GGA-PBEsol run on rhombohedral Al4C3 finished: formation energy per atom = -0.10 eV per atom [experimental value: formation enthalpy -209 kJ/mol, or -0.309 eV/atom (298 K)]
PBE+D3(BJ) run on Ga5PN3As [Cm] finished: DOS within ~0.4 eV of EF = 0.039 states/eV per atom
PET-OMat-S (machine-learned potential) run on Zr2TaC3 [P-3m1], (10-10) facet, 5.6 Å film finished: surface formation energy = 3.02 J m-2
optB88-vdW run on Ta2O5 [Cmmm], Ge_Ta defect, under +0.8% of biaxial strain in the (001) plane, 1 in 12 (remark: doubtful: it includes the strain energy of another functional's geometry) finished: substitutional energy = 6.82 eV
optB86b-vdW run on W [Im-3m], (111) surface, 7.3 Å film finished: vacuum work function = 4.48 eV [experimental value: work function 4.46 eV (single crystal, (111) face, field emission)]
GGA-PBEsol run on Ga4Al3PAs6 [R3m] finished: elastic stiffness c13 = 35.97 GPa, elastic stiffness c33 = 145.8 GPa, elastic stiffness c44 = 37.38 GPa, Poisson's ratio (Hill) = 0.255, empirically predicted hardness HV = 6.410 GPa
rev-vdW-DF2 run on CrSeTe [P3m1] finished: formation energy per atom = -0.30 eV per atom
MACE-MPA-0+D3(BJ) (machine-learned potential) run on Sb8SeS11 [Pm] finished: formation energy per atom = -0.38 eV per atom
GGA-PBE run on YScInN3 [Imm2] finished: computed largest energy gap near the Fermi level = 1.190 eV, computed E_LUMO − E_HOMO = 1.190 eV
PET-OMat-S (machine-learned potential) run on Ni2Al3In3 [P2/m] (remark: doubtful: the cell and its end members may not have kept one structure) finished: ΔE_mix vs. R-3m NiAl3 and R-3m NiIn3 = 128.8 meV atom⁻¹
rSCAN run on InGaAlP3 [P3m1], (11-20) facet, 7.9 Å film finished: ionization potential (IP) = 5.77 eV
r²SCAN run on orthorhombic RhGe, neutral Ge_Rh defect, 32-atom cell finished: DOS within ~0.4 eV of EF = 0.312 states/eV per atom
DFT-LDA run on ZrTi2N3 [P-3m1], neutral Zr vacancy, 24-atom cell, from the pure elements (remark: doubtful: it includes the strain energy of another functional's geometry) finished: formation enthalpy = 3.74 eV
EAM (force field) run on Pd5AuAl9 [P31m], middle pair finished: energy of the pair relative to the two isolated defects = -0.007 eV
r²SCAN run on LaNiBN [P4/nmm], (001) facet, 22.4 Å film (remark: doubtful: it includes the strain energy of another functional's geometry) finished: surface formation energy = 0.97 J m-2
GGA-PBEsol run on Al2Cu [P2/m], (001) facet, 19.6 Å film finished: vacuum work function = 4.31 eV
GGA-PBE run on Ni2AlSb [Pmn2_1], (100) facet, 3.9 Å film finished: DOS within ~0.2 eV of EF = 0.853 states/eV per atom
GGA-PBEsol run on B2 HfCo [Pm-3m], (110) surface, 13.2 Å film (remark: not the ground state) finished: magnetization M = 0.15 Bohr magnetons per atom
MACE-MPA-0+D3(BJ) (machine-learned potential) run on SnGe2N4 [P2_1/m] finished: G_VRH = 47.23 GPa, Young's modulus (Voigt–Reuss–Hill average) = 129.7 GPa, Poisson's ratio (Hill) = 0.373, empirically predicted hardness HV = 7.132 GPa, longitudinal wave velocity of the polycrystalline aggregate = 6.516 km s⁻¹, polycrystalline transverse sound velocity = 2.935 km s⁻¹
DFT-LDA run on Al4SiO8 [C2/m], (001) surface, 14.8 Å film finished: ionization potential (IP) = 6.94 eV
GGA-PBE run on In3Ga3AlBN8 [Cm] finished: CBM effective mass = 0.12 m_e
DFT-LDA run on alpha-PbF2, Bi_Pb defect, 1 in 8 (remark: doubtful: it includes the strain energy of another functional's geometry) finished: substitutional energy = 2.49 eV
GGA-PBEsol run on HfMoP2 [Imm2], (010) facet, 8.6 Å film finished: vacuum work function = 4.57 eV
r2SCAN+rVV10 run on PbCdTe2 [R-3m], (11-20) surface, 11.2 Å film finished: computed bandgap = 0.22 eV